Cs3Li3Fe3AsS5 (space group P1), middle pair by SevenNet-l3i5 (machine-learned potential) → energy change ΔE on forming the pair from isolated defects 0.141 eV
Sc5Ag4In (space group P4/mmm), (110) surface, 4.8 Å film by HSEsol (remark: doubtful: it includes the strain energy of another functional's geometry) → γ_surf 1.3 J/m²
Ca3CuIn3Si2 (space group P-62m), (10-10) surface, 6.2 Å film by r²SCAN+D3(BJ) → theoretical band gap 0.0 eV
Sn₂FeHf₆ (space group P6̄2m, #189) by PBEsol+DMFT → maximum long-time d-shell magnetic moment in the paramagnetic phase 0.214 μB, largest instantaneous d-shell magnetic moment 1.743 μB, ratio of the quasiparticle effective mass to the band mass 1.071
cesium bromodichloride (space group P6₃/mmc, #194) by HSE06 → heat of formation -1.1 eV/atom
ordered Sn₀.₃Si₀.₇ (space group Imm2, #44), point defect Vac_Sn⁰ (site 2 of 3), 30-atom cell by r2SCAN → average displacement of first-nearest-neighbor atoms away from the defect site -0.448 Å, max. displacement of host atoms 0.575 Å
Bi₅Au₃Sb (101̄0) surface (space group P31m, #157), 17.6 Å film by PET-OMat-S (machine-learned potential) → γ_surf 0.4 J/m²
SrHOI (010) surface (space group Pnma, #62), 10.5 Å film by PBEsol → IP 5.2 eV
Sn₇Ru₃ (space group Im3̄m, #229), point defect Cd_Ru, 1 in 12 by r²SCAN+rVV10 (remark: doubtful) → substitution energy E_sub 1.1 eV
Mo₈WNb₂ (001) surface (space group C2/m, #12), 13.6 Å film by PBEsol → WF 3.8 eV
Pd₄WV (101) surface (space group P4/mmm, #123), 10.6 Å film by PBEsol → near-Fermi-level density of states (DOS, window half-width ≈ 0.2 eV) 0.945 states/eV per atom, spin polarization near EF 2.27 %, largest on-site spin moment 0.588 μB
NaSrCuF6 (space group P312), neutral Na interstitial, 27-atom cell, from the pure elements by r²SCAN+D4 → formation energy -3.5 eV